First-principles data

PBEsol on rescaled r²SCAN geometries run on Ru [P63/mmc, No. 194], pair of carbon and nitrogen interstitials, supercell size: 96 sites (remark: not checked against measurements; may not be converged with the k-mesh) finished: binding energy (of the most stable configuration found, positive if they attract) = 0.017 eV
HSE06+rVV10 on r²SCAN+rVV10 geometries run on single niobium adatom on suspended monolayer HfSe2 (1T polytype) without defects (remark: the same calculation in r2SCAN+rVV10 missed its lab check; may not be converged) finished: binding energy (at its deepest site, against the free atom, positive if bound) = 4.14 eV, energy relative to the free atom (at the transition state for passing through) = -1.84 eV
r2SCAN meta-GGA run on Mo [Im-3m], Ti-S pair (Ti on Mo's site and S on Mo's site), 108-site supercell, 2.75 Å apart, on lattice sites 3.15 Å apart, sharing 4 host neighbours (remark: this method missed its lab check on indium's pairs in Cu and Ag) finished: binding energy (positive if they attract) = 0.092 eV
RPBE on rescaled r²SCAN geometries run on CuAl2 [I4/mcm], Mn-N pair (Mn on Cu's site and interstitial N), θ phase structure, 96-site supercell, 5.69 Å apart, sharing no host neighbours, N beside 4 Al (remark: not checked against measurements; the functionals find different magnetic states) finished: binding energy (positive if they attract) = -0.012 eV
PBEsol on rescaled r²SCAN geometries run on Cu [Fm-3m, No. 225], Co_Cu + B_i defect complex, supercell size: 108 sites (remark: not checked against measurements; the lone B has another site of nearly the same energy; the functionals find different magnetic states) finished: binding energy (of the most stable configuration found, positive if they attract) = 0.769 eV
HSE06+rVV10 on r²SCAN+rVV10 geometries run on one Nb atom on a free-standing trigonal-prismatic (1H) WSe2 monolayer with two adjacent Se top-bottom pairs missing (remark: the same calculation in r2SCAN+rVV10 missed its lab check) finished: binding energy (at its deepest site, against the free atom, positive if bound) = 6.41 eV, energy relative to the free atom (at the transition state for passing through) = -5.07 eV, energy relative to an adatom on the pristine sheet (at its deepest site) = -4.65 eV, energy relative to an adatom on the pristine sheet (at the transition state for passing through) = -3.30 eV
r2SCAN meta-GGA run on intermetallic RuAl [Pm-3m, No. 221], Ti_Al + O_i defect complex, CsCl-type, 108 sites, 3.43 Å separation, no host atom shared as a neighbour, O surrounded by 2 Al and 2 Ru (remark: not checked against measurements) finished: binding energy (positive if they attract) = -0.065 eV
r2SCAN meta-GGA run on Co [Fm-3m, No. 225], Cu_Co + C_i defect complex, 108-site cell, d_pair = 1.93 Å, 4 host neighbors in common, CN(C–Co) = 5 (remark: not checked against measurements; r2SCAN overstates cobalt's moment) finished: binding energy (positive if they attract) = -0.012 eV
RPBE on r²SCAN+rVV10 geometries run on Cr adatom on monolayer 1H-MoS2 (free-standing, one S vacancy in the upper face) under 2% biaxial tension (remark: the same calculation in r2SCAN+rVV10 missed its lab check) finished: binding energy (at its deepest site, against the free atom, positive if bound) = 2.45 eV, energy relative to an adatom on the pristine sheet (at its deepest site) = -1.60 eV
PBEsol on rescaled r²SCAN geometries run on Rh [Fm-3m, No. 225], interstitial-substitutional C-F pair, with F replacing Rh and displaced from the ideal lattice site,, 108-site cell, pair separation 2.52 Å, no common host neighbours, C with 5 and F with 4 Rh neighbours (remark: not checked against measurements; may include binding to the vacancy beside F) finished: binding energy (positive if they attract) = 0.425 eV
rev-vdW-DF2 on r²SCAN+rVV10 geometries run on one P atom on suspended monolayer hexagonal BN with a tetravacancy of one N and its three bonded neighbours (remark: barely checked against measurements) finished: binding energy (at its deepest site, against the free atom, positive if bound) = 7.51 eV
r²SCAN+rVV10 run on single V atom on freestanding 1T-SnS2 monolayer with one S vacancy in the top S layer (remark: this method missed its lab check; a lower state that displaces an atom of the sheet isn't counted) finished: binding energy (at its deepest site, against the free atom, positive if bound) = 6.21 eV, energy relative to bulk V (at its deepest site) = -1.30 eV, energy relative to an adatom on the pristine sheet (at its deepest site) = -1.70 eV